Compound & Symmetry & Theory & Result \\
\hline
Li-Rh-Pd-Bi compound LiRhPd$_2$Bi$_2$ & #164 & PBE & cell volume per atom 18.9 Å³ per atom \\
KNa$_2$BP$_2$ & #139 & r²SCANh & net magnetic moment μ 0.00 μB/atom \\
ThIr2Ge2 & P4/nmm & anisotropic Eliashberg theory in PBEsol & T$_c$ (aniso. Eliashberg) 3.2 K \\
Mg4ScPS4 & Cmmm & HSE06 & net magnetic moment μ 0.00 μB/atom \\
CaCdPCl & #164 & r²SCAN+rVV10 with independent particles and HSE06's gap, at 589 nm & birefringence Δn at 589 nm for a photon energy below the direct gap 0.147; refractive index n at 589 nm (below the direct band gap) 2.70 \\
Y2PdAg & Fm-3m & PBEsol & cell volume per atom 21.8 Å³ per atom \\
TaW$_2$Te$_6$ (tantalum tungsten telluride) & #8 & rev-vdW-DF2 & cell volume per atom 25.6 Å³ per atom \\
Bi$_2$MnTe$_4$ (bismuth manganese telluride) & #166 & r²SCAN+rVV10 & crystallographic density D$_x$ 7.30 g/cm³; formation energy with respect to competing phases 9 meV per atom; crystal binding energy relative to isolated atoms 2.99 eV atom⁻¹ \\